Computed values

At the a mean-field microkinetic model on RPBE//rev-vdW-DF2 (worse than guessing on published processes) level, NiSi2 thermal ALD with alternating NiCl2 and SiH2I2 pulses, NiCl2 first, on Si-terminated NiSi2(111) (doses: 10 Pa for 2 s then 100 Pa for 10 s, with 5 s purges) (remark: this model missed its lab check; growth from the precursor alone may be false; some by-products' volatility is assumed; saturation is unsure, as dense layers rebuild the surface; no growth of NiSi2; that may be false, as this functional puts deposition too far uphill; not yet steady) shows a net growth per cycle (GPC) of Ni at 200 °C of 0.00 atoms/nm², a net growth per cycle (GPC) of Si at 200 °C of 0.00 atoms/nm², a net growth per cycle (GPC) of Ni at 300 °C of -0.0086 atoms/nm² and a net growth per cycle (GPC) of Si at 300 °C of 0.00 atoms/nm². According to HSE06 on r2SCAN+rVV10 geometries, Pca2₁ ZrO2 with 3.12% Ba on cation sites, compensated by vacancies on 1.56% of O sites (film constrained in plane to the (001) net of the polar phase, biaxially strained by +3%, own lowest-energy orientation, alloy modeled by one Zr31BaO63 SQS) (remark: not checked against measurements) has a ΔE relative to the polar Pca2_1 film of -25.1 meV per formula unit. At the TASK level, an O vacancy near the SiO2/Si3N4 interface (a-SiO2 side, 5.1 Å from interface 1, site with 2 Si nearest neighbors) (remark: one site in one model; shallow levels aren't counted; includes a wider rearrangement of the stack) shows a lowest-formation-energy charge state with the Fermi level at the valence band edge of amorphous Si3N4 of 2 e and an equilibrium defect charge in the n-type limit, EF = EC of amorphous Si3N4 of 0.00 e. According to scalar-relativistic ωB97M-V, a pair of neutral Ti and Sr atoms in vacuum (lowest-lying state found, measured from the free-atom dissociation limit) (remark: not checked against measurements) has an interaction potential at an internuclear distance of 1.2 Å of 57.23 eV, an interaction potential at an internuclear distance of 1.3 Å of 38.55 eV, an interaction potential at an internuclear distance of 1.4 Å of 26.15 eV, an interaction potential at an internuclear distance of 1.5 Å of 17.81 eV, an interaction potential at an internuclear distance of 1.6 Å of 12.21 eV and an interaction potential at an internuclear distance of 1.8 Å of 6.059 eV. At the B2GP-PLYP-D3(BJ)//ωB97X-D3(BJ) level, the gas-phase dipolar dissociation e⁻ + Mo(C2H4)(CO)2 → Mo(C2H4)(CO)⁻ + CO⁺ + e⁻ (remark: not checked against measurements; a ground state's spin is unsure) shows a 0 K thermochemical limit for the reaction of 15.48 eV. At the RPBE on r2SCAN geometries level, Rh-for-Ni substitution in amorphous Ni50Ta50 (mean of the per-site values) (remark: the same calculation in r2SCAN missed its lab check; a learned potential made the glass; only 2 sites gave a value; sites were chosen for an easy hop of the host's atom) shows a vacancy-assisted diffusion activation energy measured from the Ni self-diffusion value (difference of migration barriers, less the binding to the vacancy) of -0.20 eV. At the HSE06 on r2SCAN+rVV10 geometries level, P21/c Hf0.5Zr0.5O2 with 12.5% of the cations replaced by Ti (zero external stress, random alloy modelled by one Hf14Zr14Ti4O64 SQS) (remark: not checked against measurements) shows a total energy relative to the ferroelectric orthorhombic phase (Pca21) of -69.3 meV per formula unit. At the GGA-PBEsol level, scandium-doped ZrO2, antipolar orthorhombic phase (Pbca), 6.25% of cation sites doped, 1.56% of oxygen sites vacant as compensation (film constrained in plane to the (001) net of the polar phase, biaxially strained by +3%, own lowest-energy orientation, alloy modeled by one Zr30Sc2O63 SQS) (remark: not checked against measurements) shows a calculated band gap (counting any defect levels) of 3.45 eV. According to r2SCAN with semicore states, an O atom (bonded to 2 In and 2 Ga at 1.89 to 2.21 Å) in amorphous indium gallium zinc oxide with an atomic ratio of In:Ga:Zn = 1:4:1 (quenched structure 2, no defects) (remark: such values missed their lab check; a learned potential made the glass) has a ¹⁷O quadrupolar coupling constant C_Q of 2.05 MHz. At the PBE0-D3(BJ) level, the gas-phase reaction AlH2(OMe) → AlH(OMe) + H shows an Al-H internuclear distance to the outgoing ligand in the undissociated reactant of 1.584 Å, a total Wiberg-Mayer bond order to the leaving ligand of 0.89, a relaxed force constant of the dissociating bond of 211 N/m, a q_Bader(LG), reactant (LG = leaving group) of -0.74 e and a non-ZPE-corrected dissociation energy to fragments in their unrelaxed geometries of 348 kJ/mol. At the r2SCAN+rVV10 level, In,Ta-codoped polar orthorhombic Hf0.5Zr0.5O2 (Pca2₁) with 12.5% In and 12.5% Ta on the cation sites (fully relaxed, one Hf12Zr12In4Ta4O64 special quasirandom structure (SQS), single-domain, x_1 along the long axis and x_3 along P, with P referenced to fluorite) shows a clamped-ion piezoelectric constant e33 of 0.62 C/m2, an internal-strain contribution to the piezoelectric constant e33 of -2.31 C/m2 and a clamped-ion elastic stiffness C33 of 436 GPa. According to r2SCAN-D4/SMD//B3LYP-D4, aqueous-phase hydrolysis of the Si–O linkage in Si(CH3)2(OH)-OSi(OH)3, a cluster mimicking a low-dielectric-constant organosilicate, with the assistance of H3PO4 (3 additional explicit water molecules, 1 M etchant, associative mechanism) (remark: this method missed its lab check) has a Gibbs energy of activation at 25 °C taken as the largest increase from the reactants or any preceding minimum of 98.9 kJ/mol and a lg(k/s⁻¹) per bond from Eyring theory at 25 °C and c(etchant) = 1 mol/L of -4.5.